* amorphous InGaZnO4, H atom (neighbours Zn at 1.74 Å (which has 3 O), In at 1.83 Å (4 O); nearest O at 2.73 and 2.77 Å) at an O vacancy holding one H (charge +1; as H on metal; the missing O was bonded to 3 In and 1 Zn; nearest metals Zn at 1.9 Å, In at 2.0 Å, In at 2.4 Å, In at 2.4 Å and Ga at 3.5 Å): LAK on r²SCAN geometries (remark: such values missed their lab check, which had only other elements; a learned potential made the glass) electric quadrupole coupling constant C_Q of the ²H nucleus 0.052 MHz, asymmetry parameter of the nuclear quadrupole interaction 0.58